Computed values

Within r²SCAN+rVV10, a surface Ru atom (bonded to 9 Ru, and to N of the adsorbate; 0.1 Å above the adsorbate-free surface's top heavy atom) beside the adsorbed product of the step NH3 → NH2* + H* (NH3 dissociates at a bond to H) on bare (0001)-oriented ruthenium surface (θ = 0.99 nm⁻²) (remark: the product may have lower forms) is found to have a lower end of the Ru–Ru bond-length range of 2.61 Å, a largest bonded Ru–Ru distance of 2.74 Å and a surface–adsorbate Ru–N bond length of 2.09 Å.